DFT results

At the spline MEAM (force field) level, hexagonal diamond Si ((11-20) in-plane biaxial strain of -1%) shows a lowest optical phonon at the zone centre (negative if imaginary) of 119.7 cm⁻¹.
According to DFT (PBEsol), Be1 Cd1 Hg2 Te4 (P-42m, tetragonal) (remark: without LO-TO splitting) has a highest zone-center phonon of 405 cm⁻¹.
At the AM05 level, Ti2GaGe3 (Amm2) shows a formation energy of -0.6 eV per atom.
According to r2SCAN meta-GGA, Hf2AlC (R3m) has a lowest optical phonon at the zone centre (negative if imaginary) of 137.7 cm⁻¹.
At the DFT (PBEsol) level, K1 O4 Ta1 Tl2 (Cm, monoclinic) (ε_biax = -1.5% in the (001) plane, all other strains zero) shows a calculated band gap of 2.8 eV.
At the MACE-MPA-0 (machine-learned potential) level, Ca2 La1 O6 Ta1 (R-3, rhombohedral) (under 20 GPa) shows a volume of 13 Å³ per atom.
According to r2SCAN meta-GGA, 2H-YCuO2 (P63/mmc) (+1% biaxial strain in the (0001) plane, other dimensions held) has a calculated band gap of 2.9 eV. As measured, unstrained YCuO2 (phase not stated) has an optical gap of 3.5 eV.
According to PET-OMat-S (machine-learned potential), Lu3YO (Pm-3m) (at 0.5 GPa) has a lowest optical phonon at the zone centre (negative if imaginary) of 100.4 cm⁻¹.